Calculated properties

Within r2SCAN, zinc-site copper (CuZn) in wurtzite ZnO in No. 186 (q = +1, 2 unpaired spins) is found to have an interatomic separation r(Cu-O) for the 3 O atoms closest to Cu of 1.93 angstrom and a d(Cu–O) for the 4th nearest O atom of 1.94 angstrom.